Calculated properties

Q: What does r2SCAN on HSE06 geometries give for Ge on Zr's site next to N on O's site in monoclinic ZrO2 (P21/c) (charge 0, spin 1/2, on the O site with 3 Zr at a mean 2.09 Å, about C1 symmetry, nucleus: Zr with 6 O at 2.05 to 2.31 Å and 1 N at 2.25 Å, 2.25 Å from the atom with the most spin) (remark: this charge is never the stable one)?
A: The quadrupole interaction constant eQV_zz/h for zirconium-91 is -27.8 MHz and the Voronoi spin population of the atom is -0.011 electrons.

Task: estimate the PBEsol on HSE06 geometries result for the Ta-Al pair (Ta_Hf–Al_Hf) in ordered Hf0.5Zr0.5O2 (#7) (polar orthorhombic phase, Hf and Zr in alternate (001) planes, charge +1, spin 1/2, about C1 symmetry, nucleus: Zr with 7 O at 2.01 to 2.37 Å, 2.37 Å from the atom with the most spin).
Answer: quadrupole interaction constant eQV_zz/h for zirconium-91 -44.8 MHz and Voronoi spin population of the atom -0.006 electrons